DFT (LDA) run on PdNi4In (F-43m), Cu substituting for Ni, 25% Cu finished: density of states N(E) averaged over approximately EF ± 0.4 eV = 1.020 states/eV per atom
DFT (r2SCAN) run on copper zinc tin sulfide (#82), Se atom occupying a Cu lattice site (site 1 of 2), on 1 of 8 sublattice sites (remark: doubtful: the moment doesn't fit the electron count, so bands are partly filled on this k-mesh) finished: theoretical maximum gap around the Fermi energy = 0.223 eV, theoretical energy gap between occupied and unoccupied states = 0.000 eV
hybrid DFT (HSE06) run on PtGaGe (F-43m), Cu substituting for Pt, 1 in 8 finished: density of states N(E) averaged over approximately EF ± 0.4 eV = 0.246 states/eV per atom
hybrid DFT (HSE06) run on ordered Rb₁.₅K₀.₅AgP (#6), neutral antisite K on the Rb sublattice (site 1 of 3), cell size N_atoms = 32 finished: theoretical maximum gap around the Fermi energy = 1.836 eV, theoretical energy gap between occupied and unoccupied states = 1.836 eV
hybrid DFT (HSE06) run on ordered Ga₀.₆₂₅Al₀.₃₇₅P₀.₆₂₅As₀.₃₇₅ (#6), O atom occupying a P lattice site (site 5 of 5), on 1 of 10 sublattice sites (remark: doubtful: it includes the strain energy of another functional's geometry) finished: substitutional energy = -0.91 eV
DFT-PBEsol run on (10-11)-oriented YFe₆Si₆ surface (#191), thickness t = 7.4 Å finished: density of states N(E) averaged over approximately EF ± 0.2 eV = 0.748 states/eV per atom, spin polarisation in the vicinity of the Fermi level = -42.19 %, maximum site-projected spin moment = 1.679 μ_B
r2SCAN+SOC run on Ca2Mg3Ga (R-3m), Si substituting for Ga, 25% Si finished: density of states N(E) averaged over approximately EF ± 0.4 eV = 0.566 states/eV per atom
SCAN+rVV10 run on MgV₂Cl₆ (#12), two-dimensional (2D) nanosheet, 1 layer thick (remark: not the ground state) finished: maximum site-projected spin moment = 2.658 μ_B
DFT (r2SCAN) run on Sn₇Ge₄Si (#156), neutral Ge vacancy defect (site 3 of 4), cell size N_atoms = 36 finished: average outward breathing displacement of the defect's nearest neighbours = -0.377 Å, largest displacement magnitude among host-lattice atoms = 0.625 Å
MACE-MPA-0 (machine-learned potential) run on La₂Pd₄P₃ (#119) finished: modulus of rigidity (Hill average) = 36.71 GPa, Hill-averaged Young's modulus = 99.11 GPa, C11 = 164.3 GPa, C12 = 81.15 GPa, C13 = 79.75 GPa, C33 = 181.1 GPa
DFT-PBEsol run on (001)-oriented Cr₆Rh₅Pt surface (#71), thickness t = 11.2 Å (remark: doubtful) finished: mean nearest-neighbour distance = 2.589 Å, slab thickness between the outermost nuclei = 9.394 Å, shortest interatomic distance = 2.573 Å
hybrid DFT (HSE06) run on dirubidium manganese tetrachloride (#139), O atom occupying a Cl lattice site (next to 1 Mn), on 1 of 16 sublattice sites finished: cell length a = 5.067 Å, c lattice constant = 16.10 Å, average nearest-neighbor distance at the doped site = 1.678 Å, volume change per atom = -1.735 %
DFT-PBEsol run on YRuGa₅ (#123), Fe atom occupying a Ru lattice site, on 1 of 4 sublattice sites finished: substitutional energy = 0.43 eV
DFT-PBEsol run on (100)-oriented mercuric sulfide surface (#31), thickness t = 15.3 Å finished: fraction of incident light absorbed by the unsupported film at 589 nm = 4.336 %, fraction of incident light absorbed by the unsupported film at 193 nm = 22.62 %
SevenNet-0 (machine-learned potential) run on Li₂US₃ (#12), neutral interstitial S, pure-element reservoirs, 36-atom supercell finished: ΔEf = 0.65 eV
DFT (r2SCAN) run on TaCr3S8 (R-3m), neutral S vacancy (next to 3 Cr), 24-atom cell, from the pure elements finished: ΔEf = 0.89 eV